DFT results

We ran r²SCAN+U on Li9Fe3O2F14 (P-1) and found that its Fe 3d electron count per atom (filled states) is 5.6, its occupied Fe 3d band centre relative to the VBM is -6.13 eV, its O 2p electron count per atom (filled states) is 5.2, its occupied O 2p band centre relative to the VBM is -1.70 eV, its F 2p electron count per atom (filled states) is 5.8 and its occupied F 2p band centre relative to the VBM is -3.89 eV.
When BaCuGe₂ (Cmcm) is calculated with r2SCAN, the second-order elastic constant C44 is 54.3 GPa, the second-order elastic constant C55 is 37.5 GPa and the second-order elastic constant C66 is 41.3 GPa.
When Hf₂IrAu (P4/mmm) is calculated with r2SCAN, the imaginary part of the interband dielectric function at 3 eV is 6.4 and the imaginary part of the interband dielectric function at 5 eV is 12.
When BiInV2O8 (P-3m1) is calculated with r²SCAN shifted to the HSE06 gap+SOC, the refractive index in the long-wavelength limit is 2.09, the high-frequency dielectric constant is 4.38, the n(589 nm) is 2.17, the long-wavelength refractive-index anisotropy is 0.100, the Δn at 589 nm is 0.088 and the Abbe number (νd) is 19.